DFT results

We ran PBEsol on Mg2CdZnTe4 (P3m1) and found that its cell parameter a is 4.485 angstrom and its c-axis length is 14.80 angstrom.